Q: What does r²SCAN+rVV10 give for Fm-3m Pt(111) on Fm-3m HfO2(110), fit 3?
A: The smallest cross-interface atomic separation is 2.07 angstrom and the interfacial dipole is 1.77 eV.

Task: estimate the r²SCAN+rVV10 result for a cubic RuAl(100)/monoclinic Bi2Se3O10(11-1) stack.
Answer: smallest cross-interface atomic separation 1.91 angstrom and interfacial dipole -0.202 eV

Task: estimate the r²SCAN+rVV10 result for a rhombohedral PdCoO2(01-15)/orthorhombic GeAsSe(001) stack.
Answer: smallest cross-interface atomic separation 2.03 angstrom and interfacial dipole -0.491 eV

Task: estimate the r²SCAN+rVV10 result for a tetragonal BaTiO3(100)/tetragonal Sr2TiO4(001) stack.
Answer: smallest cross-interface atomic separation 1.99 angstrom

Q: What does r²SCAN+rVV10 give for a hexagonal V2AlC(0001)/rhombohedral Sb2Te2Se(0001) stack?
A: The smallest cross-interface atomic separation is 2.58 angstrom and the interfacial dipole is 0.829 eV.

Q: What does r²SCAN+rVV10 give for a trigonal Ta2C(01-11)/hexagonal K3As(10-10) stack, fit 2?
A: The smallest cross-interface atomic separation is 2.66 angstrom and the interfacial dipole is 3.02 eV.

Q: What does r²SCAN+rVV10 give for a cubic SnF3(110)/SiO2(100) [P4_12_12] stack?
A: The smallest cross-interface atomic separation is 1.58 angstrom.

Task: estimate the r²SCAN+rVV10 result for I4/mmm MoSi2(001) on F-43m YPtSb(110).
Answer: smallest cross-interface atomic separation 2.31 angstrom and interfacial dipole 0.861 eV